Relaxed structures from a DFT study of the aqueous cleavage of the Si-Ge bond of Si(GeH3)(OH)2-GeH3 (a cluster model of SiGe) by acid hydrolysis with H3O⁺; 3 further explicit waters

They can include metastable forms and fragments. Learned potentials proposed many of the starting structures.

The products' complex (2 Ge, 17 H, 6 O and 1 Si atoms, charge +1, singlet), relaxed in B3LYP-D4 in a continuum of water:
26
pbc="F F F"
O -0.969 0.12 -2.602
Si 0.017 0.696 -1.434
O -0.935 1.554 -0.442
Ge 1.982 1.822 -2.167
Ge -2.558 -0.868 1.765
O 1.641 -0.355 1.697
O -0.485 -2.929 -0.742
O 0.557 -0.699 -0.586
O 0.169 2.061 1.929
H -0.596 -0.246 -3.418
H -1.08 -1.085 2.12
H 2.764 0.938 -3.155
H 2.868 2.117 -0.942
H 1.607 3.148 -2.853
H -2.945 0.598 2.023
H -2.791 -1.208 0.283
H -3.432 -1.787 2.639
H 1.351 -1.017 2.348
H 0.779 1.296 1.997
H 2.612 -0.379 1.71
H -1.44 -2.858 -0.569
H -0.409 -3.306 -1.635
H 0.088 -1.665 -0.674
H 1.029 -0.607 0.327
H 0.741 2.843 1.931
H -0.566 1.817 0.45
